Calculated properties

SiNiGe [Pnma] by PET-OMat-S (machine-learned potential) → lowest optical-branch frequency at the BZ center (negative for an imaginary mode) 80.48 cm^-1
LiO2Br [Cmcm] by rev-vdW-DF2 → lowest optical-branch frequency at the BZ center (negative for an imaginary mode) 52.87 cm^-1
GaAlPSb [P3m1], +1.12% shear strain between [0001] and [11-20] by r2SCAN → lowest optical-branch frequency at the BZ center (negative for an imaginary mode) 58.46 cm^-1
tetragonal CaCrIrGe2 [I-4m2, No. 119] by SevenNet-l3i5 (machine-learned potential) → lowest optical-branch frequency at the BZ center (negative for an imaginary mode) 101.9 cm^-1